DFT results

1. InGaZnO4 in the amorphous state, O atom (bonded to 2 In, 1 Ga and 1 Zn; 3.87 Å from the defect) at interstitial H (charge +1; as a hydroxyl; nearest metals Zn at 2.5 Å, In at 2.6 Å, Ga at 3.0 Å, In at 3.0 Å and In at 3.2 Å): r2SCAN meta-GGA (remark: not checked against measurements; a learned potential made the glass; includes a lasting rearrangement of the glass; without the cell's charged background, about 0.2 eV higher per unit of positive charge; with the core hole its sign may differ) initial-state O 1s binding energy relative to the average for oxygen in the defect-free film 0.48 eV, ΔEB(O 1s, initial state) with respect to the same site in the defect-free cell 0.29 eV